CSiO4 (I41md, tetragonal), substitutional As on the O site (1-fold site), 1-in-16 replacement
functional: r2SCAN meta-GGA
lattice constant a: 5.528 Å
lattice constant c: 7.764 Å
mean distance from the doped site to its nearest neighbour: 1.715 Å
change in volume per atom: 4.525 %